We ran mBEEF on Hg7STe6 (space group I-4m2) (remark: doubtful: it includes the strain energy of another functional's geometry) and found that its E_form is -0.2 eV per atom.
We ran LDA on hexagonal MoTaS2Te2 (space group P-6m2) (remark: doubtful: it includes the strain energy of another functional's geometry) and found that its E_form is -0.8 eV per atom.
When orthorhombic ordered V3Al0.5Ga0.5 (space group Amm2) is calculated with BEEF-vdW (remark: doubtful: it includes the strain energy of another functional's geometry), the E_form is -0.2 eV per atom.
When Ni3Rh3Al2 (space group Pmmm) is calculated with optB88-vdW (remark: doubtful: it includes the strain energy of another functional's geometry), the E_form is -0.5 eV per atom.
We ran PET-OMat-S (machine-learned potential) on orthorhombic VPd5 (space group Cmmm) and found that its E_form is -0.2 eV per atom.
When Hf3Fe4In (space group R-3m) is calculated with rVV10, the E_form is -0.2 eV per atom.
We ran LDA on Li8Hg (space group I4/mmm) (remark: doubtful: it includes the strain energy of another functional's geometry) and found that its E_form is -0.2 eV per atom.
We ran AM05 on monoclinic Sr2Zn2As3 (space group C2/m) (remark: doubtful: it includes the strain energy of another functional's geometry) and found that its E_form is -0.8 eV per atom.
When trigonal CsMgBiBr6 (space group P-31c) is calculated with PBEsol, the E_form is -1.4 eV per atom.
We ran r2SCAN+D3(BJ) on tetragonal AsGaO3 (space group P4mm) and found that its E_form is -1.4 eV per atom.
We ran LAK on orthorhombic Cs6O2ClBr (space group Cmmm) (remark: doubtful: it includes the strain energy of another functional's geometry) and found that its E_form is -1.6 eV per atom.
We ran r2SCAN-L on orthorhombic SrCd2YTe4 (space group Imma) (Imma order with 46% unlike pairs) (remark: doubtful: it includes the strain energy of another functional's geometry) and found that its E_form is -1.0 eV per atom.
When Sn2TeSe (space group P-6m2) is calculated with BEEF-vdW, the E_form is -0.3 eV per atom.
We ran LDA on ZrS2I2 (space group P-1) (remark: doubtful: it includes the strain energy of another functional's geometry) and found that its E_form is -1.4 eV per atom.
When orthorhombic TaMo3Te8 (space group Imm2) is calculated with PET-MAD-S 1.6 (machine-learned potential) (remark: doubtful: it includes the strain energy of another functional's geometry), the E_form is -0.3 eV per atom.
We ran r2SCAN+rVV10 on hexagonal RuGa2Al6 (space group P-62m) and found that its E_form is -0.2 eV per atom.
When tetragonal Rb3O4F (space group I4/mmm) is calculated with PBEsol, the E_form is -1.3 eV per atom.
When hexagonal TaWGe (space group P-62m) is calculated with PBEsol, the E_form is -0.2 eV per atom.
We ran SevenNet-l3i5 (machine-learned potential) on orthorhombic PtRh3Al (space group Imm2) (remark: doubtful: it relaxed to a cell whose proportions differ from the given one's by over 8%) and found that its E_form is -0.4 eV per atom.
When FePdNi (space group Ama2) is calculated with r2SCAN (remark: doubtful: it includes the strain energy of another functional's geometry), the E_form is -0.1 eV per atom.
When tetragonal Nb3Ru4Pt (space group I4/mmm) is calculated with PET-OMat-S (machine-learned potential), the E_form is -0.2 eV per atom.
We ran r2SCAN on orthorhombic NiPdSn8 (space group C222) and found that its E_form is -0.1 eV per atom.
We ran PET-MAD-S 1.6 (machine-learned potential) on B1 germanium carbide and found that its E_form is 1.3 eV per atom.
We ran PET-MAD-S 1.6 (machine-learned potential) on orthorhombic Zr2C3 (space group Cmcm) and found that its E_form is -0.2 eV per atom.
When monoclinic ordered Hf0.75Zr0.25Ru (space group C2/m) is calculated with BEEF-vdW (remark: doubtful: it includes the strain energy of another functional's geometry), the E_form is -0.8 eV per atom.
When TiNiGe (space group P-6m2) is calculated with HSE06, the E_form is -0.6 eV per atom.
When C6H10INO2 (space group P-1) is calculated with r2SCAN+D3(BJ), the E_form is -0.4 eV per atom.
When Ge2Si (space group I4/mmm) is calculated with MACE-MPA-0 (machine-learned potential) (remark: doubtful), the E_form is 0.4 eV per atom.
When rhombohedral ordered Cd0.4Hg0.6Se (space group R3m) is calculated with BEEF-vdW, the E_form is -0.3 eV per atom.
We ran PET-MAD-S 1.6 (machine-learned potential) on orthorhombic GaAl3P2As2 (space group Cmm2) and found that its E_form is -0.6 eV per atom.
When orthorhombic La2AgAuSn4 (space group Amm2) is calculated with HSE06, the E_form is -0.6 eV per atom.
When AgHF2 (space group P63/mmc) is calculated with HSE06, the E_form is -1.4 eV per atom.